| Compound | Symmetry | Case | Functional | Volume [Å³/atom] |
|---|---|---|---|---|
| W5Te8 | C2/m | +0.75% uniaxial strain along [001] | r2SCAN | 24.2 |
| AuBi | P2₁/m, no. 11 | - | WC | 24.2 |
| Sb₄SeTe₅ | Imm2, no. 44 | under 3 GPa pressure | PET-MAD-S 1.6 (machine-learned potential) | 29.3 |
| NiPd5Si3 | I-4m2 | -1.5% uniaxial strain along [100] | r2SCAN | 14.8 |